Calculated properties

Task: estimate the transition-state theory on rev-vdW-DF2//r2SCAN+rVV10 result for the etch step (*Si)(*SiF)2SiF + H2O(g) + H2O(g) → (*Si)(*SiF)2Si(OH) + HF(g) + H2O(g) (H2O replacing F, with a second H2O as the proton's relay) on (110) surface of silicon with every outermost atom terminated by a single fluorine atom (1.25 nm² cell) (remark: r2SCAN+rVV10 missed its lab check on barriers; a higher saddle may lie on the way; the products lie above the transition state).
Answer: log10 of the forward rate constant (s⁻¹) at 25 °C, starting from the adsorbed reactant -1.1, log10 of the forward rate constant (s⁻¹) at 250 °C, starting from the adsorbed reactant 4.4 and log10 of the forward rate constant (s⁻¹) at 600 °C, starting from the adsorbed reactant 7.4

Q: What does transition-state theory on rev-vdW-DF2//r2SCAN+rVV10 give for the reaction N-SiHCl2* + NH3 → N-SiHCl(NH2)* + HCl (co-reactant's ligand exchange; following N-H* + SiHCl3 → N-SiHCl2* + HCl; the grafted Si is bonded to one NH of the surface) on β-Si₃N₄(0001), surface coverage 6.0 NH₂ nm⁻² and 6.0 NH nm⁻² (1.50 nm² cell) (remark: r2SCAN+rVV10 missed its lab check on barriers; the products lie above the transition state)?
A: The base-10 logarithm of the rate constant (s⁻¹) at 300 °C, with the adsorbed state as the initial state is 11.9.

Task: estimate the transition-state theory on rev-vdW-DF2//r2SCAN+rVV10 result for the reaction O-Zr(C5H5)(NMe2)2* → O-Zr(C5H5)(NMeCH2)* + HNMe2 (hydrogen transfer between ligands; following O-H* + ZrCp(NMe2)3 → O-Zr(C5H5)(NMe2)2* + HNMe2; the grafted Zr is bonded to two O of the surface) on hydroxylated m-ZrO₂(-111), OH_br density = 4.5 nm⁻² (br = bridging) (1.33 nm² cell) (remark: not checked against measurements; the products lie above the transition state).
Answer: log10(k/s⁻¹) at 100 °C -11.7, log10(k/s⁻¹) at 200 °C -6.5, log10(k/s⁻¹) at 300 °C -3.1 and log10(k/s⁻¹) at 400 °C -0.7

Q: What does transition-state theory on RPBE//r2SCAN+rVV10 give for the etch step *WO + *F → WOF(g) (the W is an adatom, and takes F from the terrace) on W(110) with 0.9 F/nm² on the terrace (1.13 nm² cell) (remark: not checked against measurements; the products lie above the transition state)?
A: The log10(k/s⁻¹) for barrier crossing at 25 °C is -2.9, the log10(k/s⁻¹) for barrier crossing at 250 °C is 3.9 and the log10(k/s⁻¹) for barrier crossing at 600 °C is 7.5.

Task: estimate the transition-state theory on RPBE//r2SCAN+rVV10 result for the reaction O-H* + (O)2Si(SiCl3)Cl* → (O)3Si(SiCl3)* + HCl (later ligand exchange; following O-H* + Si2Cl6 → O-Si(SiCl3)Cl2* + HCl and then O-H* + O-Si(SiCl3)Cl2* → (O)2Si(SiCl3)Cl* + HCl; the grafted Si is bonded to two O of the surface; SiCl3 = trichlorosilyl) on amorphous SiO₂ surface bearing 4.1 OH groups per nm² (1.45 nm² cell) (remark: r2SCAN+rVV10 missed its lab check on barriers; may be largely strain; one patch of a glass that a learned potential made).
Answer: log10(k/s⁻¹) at 100 °C -23.5, log10(k/s⁻¹) at 200 °C -16.0, log10(k/s⁻¹) at 300 °C -11.1 and log10(k/s⁻¹) at 400 °C -7.6

Task: estimate the transition-state theory on r2SCAN+rVV10 result for the reaction CH3* + H* → CH4(g) (recombinative desorption) at two neighbouring top atoms (Ge-CH3 and Ge-H) on H-covered Si(111) surface, apart from the reacting sites (1.15 nm² cell) (remark: this method missed its lab check on barriers; a state with two lone dangling bonds may have a lower, spin-polarized form).
Answer: log10(k/s⁻¹) at 400 °C -5.6, log10(k/s⁻¹) at 600 °C -1.3, log10(k/s⁻¹) at 800 °C 1.5 and log10(k/s⁻¹) at 1000 °C 3.3

Task: estimate the transition-state theory on r2SCAN+rVV10 result for the etch step *RuO2 + *F → RuO2F(g) (the Ru is an adatom, and takes F from the terrace) on Ru(0001) with 1.0 F/nm² on the terrace (1.01 nm² cell) (remark: not checked against measurements; a higher saddle may lie on the way; a structure isn't fully relaxed; the products lie above the transition state).
Answer: log10(k/s⁻¹) for barrier crossing at 25 °C 4.2, log10(k/s⁻¹) for barrier crossing at 250 °C 7.8 and log10(k/s⁻¹) for barrier crossing at 600 °C 9.6

Task: estimate the transition-state theory on RPBE//r2SCAN+rVV10 result for the reaction CH3* → CH2* + H* (decomposition of an adsorbed fragment; the group's H moves to a surface C atom that is two bonds from its site) at two neighbouring top atoms (C-CH3 and bare C) on otherwise H-covered 4H-SiC(000-1) (0.98 nm² cell) (remark: r2SCAN+rVV10 missed its lab check on barriers).
Answer: log10(k/s⁻¹) at 1100 °C 8.8, log10(k/s⁻¹) at 1350 °C 9.5 and log10(k/s⁻¹) at 1600 °C 10.0

Task: estimate the transition-state theory on HSE06-D3(BJ)//r2SCAN+rVV10 result for the reaction O-H* + HfCl4 → O-HfCl3* + HCl (first ligand exchange) on hydroxylated α-Al2O3(0001), with 15.3 bridging OH per nm² (1.37 nm² cell) (remark: r2SCAN+rVV10 missed its lab check on barriers).
Answer: base-10 logarithm of the rate constant (s⁻¹) at 100 °C, with the adsorbed state as the initial state -0.6, base-10 logarithm of the rate constant (s⁻¹) at 200 °C, with the adsorbed state as the initial state 2.3, base-10 logarithm of the rate constant (s⁻¹) at 300 °C, with the adsorbed state as the initial state 4.2 and base-10 logarithm of the rate constant (s⁻¹) at 400 °C, with the adsorbed state as the initial state 5.6

Task: estimate the transition-state theory on HSE06-D3(BJ)//r2SCAN+rVV10 result for the reaction Ge-H* + MoO2Cl2 → Ge-Cl* + MoHO2Cl (ligand's swap with surface hydrogen) on Ge(100)-(2×1):H, one H per surface dimer atom (1.28 nm² cell) (remark: not checked against measurements; the products lie above the transition state).
Answer: base-10 logarithm of the rate constant (s⁻¹) at 300 °C, with the adsorbed state as the initial state 5.1 and base-10 logarithm of the rate constant (s⁻¹) at 400 °C, with the adsorbed state as the initial state 6.2

Task: estimate the transition-state theory on RPBE//r2SCAN+rVV10 result for the etch step *NbOF + *F → NbOF2(g) (the Nb is an adatom, and takes F from the terrace) on Nb(110) with 0.8 F/nm² on the terrace (1.23 nm² cell) (remark: not checked against measurements; a higher saddle may lie on the way; the products lie above the transition state).
Answer: log10(k/s⁻¹) for barrier crossing at 25 °C 2.5, log10(k/s⁻¹) for barrier crossing at 250 °C 7.0 and log10(k/s⁻¹) for barrier crossing at 600 °C 9.4

Task: estimate the transition-state theory on r2SCAN+rVV10 result for the ligand transfer F* + AlH(CH3)2 → H* + AlF(CH3)2, which hands H to a top Hf atom (originally bonded to 5 F and 1 O) on non-crystalline HfO₂ with 6.7 F atoms per square nanometre (1.19 nm² cell) (remark: this method missed its lab check on barriers; a higher saddle may lie on the way; a lower path may exist; one patch of a glass that a learned potential made; the barrier may be largely the molecule's release from another site; the products lie above the transition state; the surface is metastable, as it has a lower form).
Answer: base-10 logarithm of the forward rate constant in s⁻¹ at 150 °C, with the adsorbed state as the initial state -1.4, base-10 logarithm of the forward rate constant in s⁻¹ at 250 °C, with the adsorbed state as the initial state 1.2 and base-10 logarithm of the forward rate constant in s⁻¹ at 350 °C, with the adsorbed state as the initial state 2.9

Task: estimate the transition-state theory on ωB97M-V//r2SCAN+rVV10 result for the reaction N-H* + Hf(NEtMe)4 → N-Hf(NEtMe)3* + HNEtMe (first ligand exchange) on AlN(10-10) with adsorbed NH₂ (one per top Al) and H (one per top N) (0.93 nm² cell) (remark: r2SCAN+rVV10 missed its lab check on barriers; crowded by its periodic images).
Answer: base-10 logarithm of the rate constant (s⁻¹) at 100 °C, with the adsorbed state as the initial state 2.8, base-10 logarithm of the rate constant (s⁻¹) at 200 °C, with the adsorbed state as the initial state 4.9, base-10 logarithm of the rate constant (s⁻¹) at 300 °C, with the adsorbed state as the initial state 6.3 and base-10 logarithm of the rate constant (s⁻¹) at 400 °C, with the adsorbed state as the initial state 7.3

Q: What does transition-state theory on r2SCAN+rVV10 give for the reaction NH2* + aniline → NHPh* + NH3 (surface group's replacement) on amorphous Si2N2O with 1.7 NH2, 3.4 OH and 3.4 NH per nm² (1.18 nm² cell) (remark: not checked against measurements; a higher saddle may lie on the way; its edge-sharing tetrahedra may be unusually reactive; one patch of a glass that a learned potential made)?
A: The log_10 k(100 °C) for barrier crossing by the adsorbed reactant (k in s⁻¹) is -8.7, the log_10 k(200 °C) for barrier crossing by the adsorbed reactant (k in s⁻¹) is -4.4, the log_10 k(300 °C) for barrier crossing by the adsorbed reactant (k in s⁻¹) is -1.6 and the log_10 k(400 °C) for barrier crossing by the adsorbed reactant (k in s⁻¹) is 0.3.

Task: estimate the transition-state theory on rev-vdW-DF2//r2SCAN+rVV10 result for the reaction H* + H* → H2(g) (recombinative desorption) at the two atoms of one dimer (Ge-H and Sn-H) on otherwise bare Ge(001)-(2×1) (2.56 nm² cell) (remark: r2SCAN+rVV10 missed its lab check on barriers; the surface rearranged as it relaxed).
Answer: log10(k/s⁻¹) at 300 °C 2.7, log10(k/s⁻¹) at 400 °C 4.3 and log10(k/s⁻¹) at 500 °C 5.5